{"formula": "ZnGeSe2", "sg": "P3m1", "xc": "r2SCAN+rVV10", "largest phonon frequency in the Brillouin zone [cm⁻¹]": 249, "highest zone-centre LO frequency [cm⁻¹]": 245, "phonon band centre [cm⁻¹]": 135, "first-moment Debye temperature [K]": 260, "width of the widest forbidden frequency range between phonon bands [cm⁻¹]": 0, "E_ZPE [meV per atom]": 25.2}